the first transition state in the aqueous cleavage of the Ga-O bond of Ga(OH)2(H2O)-OZn(OH)(H2O)2 (a cluster model of an oxide of In, Ga, Zn or Sn, such as IGZO or ITO) by HF with H3O⁺, 3 further explicit waters, etchant at 1 mol/L, its parts already together, a path on which the metal first binds the new group; at this point: Ga-F forms / ωB97M-V/SMD//B3LYP-D4 / bond order (Wiberg) of the nascent Ga–F bond: 0.15
the second transition state in the aqueous cleavage of the Ga-O bond of Ga(OH)2(H2O)-OGa(OH)2(H2O) (a cluster model of Ga2O3) by two HF, 3 further explicit waters, etchant at 1 mol/L, its parts already together, a path on which the metal first binds the new group; at this point: Ga-F forms / ωB97M-V/SMD//B3LYP-D4 / bond order (Wiberg) of the nascent Ga–F bond: 0.07